Simulation summary

With r²SCAN, we obtain for YAu3 (space group Fm-3m) a 4d orbital population per Y atom (occupied states) of 2.2, an occupied Y 4d band center relative to the Fermi level of -3.28 eV, a 5d orbital population per Au atom (occupied states) of 9.7 and an occupied Au 5d band center relative to the Fermi level of -4.59 eV.

With r²SCAN, we obtain for Hf₆IrSb₂ (space group P6̄2m, no. 189) a real part ε1 of the complex permittivity for 633 nm light of 1.4 and a dielectric loss factor ε″ at 633 nm wavelength of 24.

Calculations on CaFeIr (space group Imma, no. 74) with r²SCAN yield an E_form of -0.3 eV/atom.

With r²SCAN, we obtain for HfZr₂Rh₂PdAl₃ (space group Amm2, no. 38) a density of states at the Fermi level with spin-orbit coupling of 0.47 per eV per atom.

Calculations on Li₄ZnBr₆ (space group Cc, no. 9) with r2SCAN+rVV10 yield a me* at 9° from the ab-plane normal of 0.33 m₀, a me*[010] of 0.41 m₀ and an electron effective mass me* at 9° from a of 0.43 m₀.

With r²SCAN, we obtain for GdCoAl₅ (space group P4/mmm, no. 123) an average QTAIM atomic volume of Gd of 17.5 Å³, an average QTAIM atomic volume of Co of 30.5 Å³ and an average QTAIM atomic volume of Al of 14.4 Å³.

With r2SCAN+rVV10, we obtain for K₄NaCuAs₂ (space group P6₃/mmc, no. 194) an effective mass of electrons of 0.26 m₀.

Calculations on Ca₃LuTi₄O₁₂ (space group Pm, no. 6) with r2SCAN+U yield a resistivity–mean free path product along the worst axis of 51.7 ×10⁻¹⁶ Ω m² and a degree of spin polarization of the current of 100 %.

Calculations on Rb₃TlW₂S₈ (space group P3̄m1, no. 164) with r2SCAN+rVV10 yield an energy spacing of the two uppermost valence bands of 0.21 eV.

Calculations on V₂MoAl (space group P4/mmm, no. 123) with r²SCAN yield a real part ε1 of the complex permittivity for 633 nm light of 11 and a dielectric loss factor ε″ at 633 nm wavelength of 28.

Calculations on HT-TiPtGe (space group Pnma, no. 62) with r²SCAN yield a density of states at the Fermi level with spin-orbit coupling of 0.12 per eV per atom.

With GW (G₀W₀@HSE06), we obtain for In₂SnSe (space group I4̄2d, no. 122) a calculated VBM–CBM gap of 0.1 eV.

Calculations on SrPd₃Zn₉ (space group C2/m, no. 12) with r²SCAN yield an atomic volume of 16 Å3/atom.

Calculations on Ca₃Cu₄Zn₄ (space group Immm, no. 71) with r²SCAN yield a Ca 3d partial density of states at the Fermi level per eV per Ca atom of 0.48, a Cu 3d partial density of states at the Fermi level per eV per Cu atom of 0.067 and a Zn 3d partial density of states at the Fermi level per eV per Zn atom of 0.007.

Calculations on Ca₂Zn (space group I4/mmm, no. 139) with r²SCAN yield a plasma frequency ωp of 4.71 eV, a root-mean-square Fermi velocity of 5.73 ×10⁵ m/s, a ρ0λ product of 14.1 ×10⁻¹⁶ Ω m², a minimum unscreened plasma frequency of 4.64 eV, a largest principal value of ωp of 4.84 eV and an electrical resistivity times electron mean free path (ρ·λ) for transport along the best axis of 13.2 ×10⁻¹⁶ Ω m².

Calculations on Pd3VTe4 (space group P-43m) with r2SCAN+rVV10 yield a net magnetization of 0.089 T and a Fermi-level spin polarization of 32 %.